CdMgSSe [P4/mmm] was studied in PET-OMAD-S (machine-learned potential), where its cell volume per atom equals 20.2 Å^3/atom.

A (001) thin film of Pt2Ta (film thickness ca. 8 Å, Miller–Bravais indices {11-20} in the hexagonal parent, V substitution at the outermost Ta positions) was studied in HSE06 hybrid DFT, where its computed E_gap equals 0.00 eV.

Within GGA-PBEsol, ZnSrO2(10-10) surface [P3_121] (11.4 Å slab) is found to have a surface formation energy of 0.99 J/m².

The (100) surface of MnZn2N3 [Cmc21] (9.4 Å film) was studied in r2SCAN meta-GGA (remark: not the ground state), where its surface formation energy equals 1.18 J/m².